Calculated properties

Task: estimate the AM05 result for SrCa2PbTeSe3 (space group Pm).
Answer: energy of mixing from SrCa2PbTe4 and SrCa2PbSe4 in the P2/m structure 22.09 meV/atom